DFT results

Within DFT (LDA), orthorhombic C2Cl4N3P (space group Cmcm) (at 2 GPa) is found to have a theoretical minimum direct band gap of 3.455 eV. Within B3PW91, tetragonal HfZrN2O (space group I4mm) is found to have a theoretical minimum direct band gap of 3.564 eV.